Task: estimate the HSE06 result for CuAgSc$_2$S$_3$Te (#8).
Answer: crystal density 4.071 g cm⁻³, mean nearest-neighbour distance 2.441 angstrom, cell parameter a 8.404 angstrom, b 8.452 angstrom, c 6.908 angstrom and angle between the a and c axes of the conventional cell 126.2 degrees

Task: estimate the PBEsol0 result for Ti6Tl2O (Fm-3m) (remark: doubtful).
Answer: calculated direct gap E$_g$,dir 1.090 eV